| compound | space group | case | functional | remark | result |
|---|---|---|---|---|---|
| aqueous Si-Si cleavage reaction between H3PO4 and the Si(SiH3)(OH)2-SiH3 cluster model of silicon | - | reactants plus 3 explicit H2O, etchant conc. 1 M, direct non-adduct route | r2SCAN-D4/SMD//B3LYP-D4 | this method missed its lab check | Gibbs free energy of activation ΔG‡ at 25 °C for the greatest climb from the reactants or any previously reached minimum 86.2 kJ/mol; common logarithm of the transition-state theory (TST) rate per bond per second in 1 molar etchant at 25 °C -2.3 |
| tBuNH2 adsorbed on Si(100)-(2×1), with one H on each dimer atom | - | molecular adsorbate, areal density 0.85 nm⁻² | RPBE-D3//r2SCAN+rVV10 | not checked against measurements | E_ad (negative values indicate attraction to the surface) -0.29 eV |
| the gas-phase dissociative electron attachment e⁻ + InCl3(PMe3) → InCl2(PMe3)⁻ + Cl | - | - | B2GP-PLYP-D3(BJ)//ωB97X-D3(BJ) | not checked against measurements | thermochemical reaction threshold ΔE(0 K) 1.48 eV |
| monoclinic hafnium oxide | - | S_{O}, minimum-energy configuration at every charge state | r2SCAN meta-GGA | the supercell may bias an open shell's anisotropy; not checked against measurements | lowest diagonal component of the elastic dipole tensor in its principal axes, for charge state -1 and a Fermi level at the valence band edge (positive if it swells the crystal) 1.0 eV; intermediate principal value of the elastic dipole tensor (positive = expansive) for charge state -1, Fermi level at the VBM 10.2 eV; highest principal component of the elastic dipole tensor, P_max (charge state -1, Fermi level at the valence band maximum, positive for expansion of the host) 23.0 eV |
| reaction Mo((CH3)3CN)(NH3)* → Mo((CH3)3CN)* + NH3* on Mo/N-terminated β-Mo2N(001) | - | - | harmonic transition-state theory on optB88-vdW//rev-vdW-DF2 | the same calculation in rev-vdW-DF2 missed its lab check on barriers; the program warned about an electronic state | lg(k_rev/s⁻¹) at 300 °C, site-normalised, unit coverages 6.0 |
| Ag1 Mg1 Y1 | P-62m, #189 | cell and coordinates from the r²SCAN meta-GGA | DFT (PBEsol) | - | Fermi velocity averaged over the Fermi surface 4.05 ×10⁵ m/s |
| oxidative addition of H2O to Ir(acac)(CO) to form IrH(acac)(OH)(CO) in the gas phase | - | acac: acetylacetonate | ωB97X-D3(BJ) | - | Δ_rS(298 K, 1 bar) -150.1 J/(mol K); ΔZPVE from reactants to products 5.1 kJ/mol |
| amorphous Si3N4 with 4.3 NH2 and 4.3 NH per nm² | - | MoO2Cl2 adsorbed on a full inhibitor layer of benzenethiol (bound by PhSH + NH2* → C6H5S* + NH3; 3.4 per nm²), 1.16 nm² cell | r2SCAN+rVV10 | one patch of a glass that a learned potential made; the slab has a lower form | shortest O–H distance between the molecule and the surface (O in the molecule, H in the surface) 2.09 Å; shortest Mo–N distance between the molecule and the surface (Mo in the molecule, N in the surface) 2.25 Å; z(Mo, precursor) − z(top heavy atom, undisturbed layer) -2.8 Å; Bader net charge of the adsorbate -0.26 e |
| Si2N2O | Cmc21 | vacancy of Si, net spin 0 μB at charge -2 and 1 μB at charge -3, in a metastable form at charge -2 | r2SCAN meta-GGA | - | mass-weighted atomic displacement between the relaxed -2 and -3 charge states 6.24 amu^½ Å; largest single-atom relaxation between charge states -2 and -3 0.73 Å |
| pristine Al(111) surface | - | reaction Ru(dmbd)(CO)3 → Ru(dmbd)(CO)2* + CO* (dissociative adsorption; dmbd = 2,3-dimethylbutadiene), 1.10 nm² surface cell | r2SCAN+rVV10 | not checked against measurements | binding energy before reaction (negative if bound) -0.41 eV; product energy referenced to the separated reactants -0.42 eV; energy of reaction from isolated reactants to product, at the best site identified -0.50 eV |
| pristine Ru(0001) | - | (1-ethyl-1,4-cyclohexadiene)(ethylbenzene)ruthenium adsorbed on a full inhibitor layer of bis(dimethylamino)dimethylsilane (bound by SiMe2(NMe2)2 → SiC6H17N2* + ½ H2; 1.9 per nm²), less one molecule per cell,, 10 Pa gas pressure, 1.57 nm² cell | transition-state theory on optB88-vdW//r2SCAN+rVV10 | not checked against measurements; with estimated vibrations | log10 of the fractional coverage of physisorbed or chemisorbed intact molecules in equilibrium with the gas at 250 °C, not counting reactions -0.3 |
| AlN(0001) slab in which three of every four top aluminum atoms carry NH2 and the fourth carries NH3 | - | bis(2,4-dimethylpentadienyl)ruthenium adsorbed, 1.00 nm² supercell | r2SCAN+rVV10 | not checked against measurements; the polar slab has an unscreened field | adsorption energy of the intact molecule, negative when bound -0.73 eV |
| an O vacancy with added N near the interface of amorphous HfO2 on amorphous InGaZn4O7 | - | 2.7 Å into the amorphous InGaZn4O7 from interface 1 | HSE06 hybrid DFT | one site in one model | net spin moment, q = 0 1 Bohr magnetons; distance from the N atom to its nearest bonded neighbor, Ga, in the 0 charge state 1.914 Å; q_IAO(N), charge state 0 -1.11 e; max. Hirshfeld spin per atom (N, q = 0) 0.72 Bohr magnetons |
| wurtzite AlN with 33.3% Gd on the cation sublattice | - | (0001) film, biaxial strain ε = -1%, one quasi-random cation arrangement in an Al32Gd16N48 cell | DFT (PBEsol) | the same calculation in r2SCAN+rVV10 missed its lab check | high-frequency dielectric constant perpendicular to the c axis 5.96; electronic dielectric constant along [0001] 6.01 |
| P42/nmc Hf0.5Zr0.5O2 containing 6.25 cation% Y, 6.25 cation% Ga and compensating vacancies on 3.12% of O sites | - | fully relaxed Hf14Zr14Y2Ga2O62 supercell, one special quasi-random structure | r2SCAN+rVV10 | this method missed its lab check | relative energy with respect to the ferroelectric Pca2_1 phase -25.2 meV per formula unit |
| thermal ALD of NiSi2 on Si-terminated NiSi2(111) from Ni(CH2CHCH2)Cp, then SiH4, then H2 | - | doses: 10 Pa for 2 s then 100 Pa for 10 s then 100 Pa for 10 s, with 5 s purges | a mean-field microkinetic model on rev-vdW-DF2 (worse than guessing on published processes) | this model missed its lab check; growth from the precursor alone may be false; the model has no sink for the precursor's carbon, so any that stays limits growth; self-limited growth, off the film's composition | net growth per cycle (GPC) of Ni at 400 °C 6.7 atoms/nm²; net growth per cycle (GPC) of Si at 400 °C 7.9 atoms/nm² |
| GaN(10-10) with each topmost Ga capped by one OH and each topmost N by one H | - | etch step *Ga + *OH + HF(g) + HF(g) → *Ga-F + HF(g) + H2O(g) (HF turning OH into H2O, with a second HF as the proton's relay), 0.99 nm² surface cell | rev-vdW-DF2//r2SCAN+rVV10 | not checked against measurements | E(separated products) − E(separated reactants) -0.22 eV; reaction energy ΔE_r (free reactants to adsorbed products, desorption excluded) -1.28 eV; energy cost of releasing both volatile products from the surface into the gas phase 1.06 eV |
| Ce-substituted HfO2 with the tetragonal P42/nmc structure and an Ce cation fraction of 6.25% | - | -3% biaxial strain relative to the polar phase's (001) plane, lowest-energy orientation for this phase, one Hf30Ce2O64 SQS cell | DFT-LDA | the same calculation in r2SCAN+rVV10 missed its lab check | relative energy (polar Pca2_1 film = 0) 15.3 meV per formula unit |
| gas-phase reaction GeH2I2 → GeH2I + I | - | - | CCSD(T)//PBE0-D3(BJ) | - | reaction enthalpy for bond cleavage at 298 K 263.8 kJ/mol |
| the reaction cyclo[CH(SiCl2)CHCHCHCH]* → (Cp)* + SiCl2* on Co/Si-terminated CoSi(100) | - | - | harmonic transition-state theory on r2SCAN+rVV10//rev-vdW-DF2 | the same calculation in rev-vdW-DF2 missed its lab check on barriers; the slab's lower magnetic state isn't used | 200 °C forward rate constant, log10(k/s⁻¹) 5.9; 300 °C forward rate constant, log10(k/s⁻¹) 7.2; 400 °C forward rate constant, log10(k/s⁻¹) 8.2; lg(k_rev/s⁻¹) at 300 °C, site-normalised, unit coverages 8.5 |
| aqueous conversion of [NiF3(H2O)3]⁻ (octahedral, triplet) to [NiF3(H2O)2]⁻ (square pyramidal, triplet) | - | atom balance closed with H2O(liq) | r2SCAN-D4/SMD//B3LYP-D4 with no outer waters | not checked against measurements | standard ΔG at 25 °C 12.0 kJ/mol |
| OH-terminated α-Al2O3(0001) with a bridging-OH coverage of 15.3 per nm² | - | reaction O-H* + O-AlMe(OiPr)* → (O)2Al(OiPr)* + CH4 (later ligand exchange; following O-H* + AlMe2(OiPr) → O-AlMe(OiPr)* + CH4; the grafted Al is bonded to one O and one OH of the surface), 1.37 nm² surface cell | HSE06-D3(BJ)//r2SCAN+rVV10 | r2SCAN+rVV10 missed its lab check on barriers | activation energy barrier (E_a) 1.05 eV; reverse barrier from the adsorbed products 1.76 eV |
| silicon carbide | P63mc, #186 | boron occupying the carbon site at a fault with the (4,1) stacking sequence on the (0001) plane, 4H polytype, Zhdanov stacking sequence running towards the silicon face, in the -1 charge state | HSE06 on r2SCAN geometries (VASP) | not checked against measurements; uncertain by about 0.005 eV from the potential step across the fault | energy change on moving the guest from a bulk cubic site on its lower-energy side of the polar fault to the site nearest the fault plane (negative if bound) 0.031 eV; energy change on moving the guest from a bulk cubic site on its lower-energy side of the polar fault to the lowest-energy site near the fault (negative if bound) -0.063 eV |
| amorphous In-Ga-Zn-O (In:Ga:Zn = 1:4:1) | - | Ga atom (bonded to 4 O at 1.80 to 1.94 Å), quenched, defect-free, sample ID 2 | r2SCAN meta-GGA | such values missed their lab check; a learned potential made the glass; the sign means little, as η is near 1 | ⁷¹Ga quadrupole coupling C_Q (eQV_zz/h) 22.8 MHz; quadrupolar asymmetry 0.92 |
| amorphous InGaZnO4 | - | In atom (bonded to 6 O; 3.12 Å from the defect) at interstitial H (charge -1; as a hydroxyl; nearest metals Zn at 2.2 Å, Zn at 2.4 Å, In at 2.8 Å, Ga at 2.9 Å and Zn at 3.1 Å) | r2SCAN meta-GGA | such values missed their lab check, which had only other elements; a learned potential made the glass; metals trap two of the electrons, and in HSE06 such forms are almost never as stable as charge +1; includes a lasting rearrangement of the glass | QCC C_Q for In-115 211 MHz; quadrupolar asymmetry 0.65 |
| fcc iridium | Fm-3m, #225 | vacancy-assisted diffusion of substitutional Re on Ir sites, path: the lowest for long-range travel | DFT (PBEsol) | a rival form or path lies close; this method missed its lab check | activation energy for migration under hydrostatic strain, volume change -1.5% 3.649 eV; activation energy for migration under hydrostatic strain, volume change +1.5% 3.397 eV; lowest migration barrier over all orientations under -2% biaxial strain in the (111) plane 3.661 eV; lowest migration barrier over all orientations under +2% biaxial strain in the (111) plane 3.191 eV; migration energy at -1% strain under uniaxial stress along [100], most favorable orientation 3.475 eV; migration energy at +1% strain under uniaxial stress along [100], most favorable orientation 3.338 eV |
| gaseous Hf(NCO)3 | - | name: tris(isocyanato)hafnium | PBE0-D3(BJ)//ωB97X-D3(BJ) | not checked against measurements | vertical ionization potential 7.64 eV; adiabatic ionisation potential (AIP) 7.16 eV; E(neutral) − E(anion) with both at the neutral equilibrium geometry 1.26 eV; electron affinity (adiabatic) 1.30 eV; anion vertical electron detachment energy (VEDE) 1.51 eV |
| gas-phase ion-pair formation e⁻ + In(allyl)2 → In(allyl)⁺ + allyl⁻ + e⁻ | - | - | B2GP-PLYP-D3(BJ)//ωB97X-D3(BJ) | not checked against measurements | thermochemical reaction threshold ΔE(0 K) 6.66 eV |
| gas-phase reaction Hf(GeH3)Cl3 → HfCl3 + GeH3 | - | - | r2SCAN-D4//PBE0-D3(BJ) | not checked against measurements | reaction enthalpy for bond cleavage at 298 K 241.8 kJ/mol |
| γ-zirconium monohydride | - | cell and coordinates from the r²SCAN meta-GGA | LAK + Boltzmann transport with a constant mean free path | the same calculation in r2SCAN missed its lab check; the mean Hall coefficient's sign depends on the scattering that is assumed; so anisotropic that a polycrystal's value can lie far from the mean | normal Hall coefficient at 295 K (low field along a, negative for n-type conduction) -0.851 ×10⁻¹⁰ m³/C; low-field ordinary R_H (295 K, H ∥ c) 0.821 ×10⁻¹⁰ m³/C; 295 K ordinary Hall coeff. (low field, avg. over directions, − for electrons, + for holes) -0.294 ×10⁻¹⁰ m³/C |
| an isolated pair of neutral Be and Rb atoms | - | lowest electronic state found, spin-unrestricted | scalar-relativistic r2SCAN | - | N↑ − N↓ at 0.35 Å separation 3; N↑ − N↓ at 0.4 Å separation 3; N↑ − N↓ at 0.45 Å separation 3; N↑ − N↓ at 0.5 Å separation 3; N↑ − N↓ at 0.6 Å separation 3; N↑ − N↓ at 0.7 Å separation 3 |
| TaSi2 | P6222 | randomly placed Ta atoms on Si sites, 5.8 per 100 lattice sites, or 9% of the Si sites | DFT (PBEsol) | - | rms displacement u_rms of atoms from their lattice sites 0.08 Å; largest principal strain against the perfect crystal at equal volume (in any cell, uncertain by up to 2 points) 1.2 % |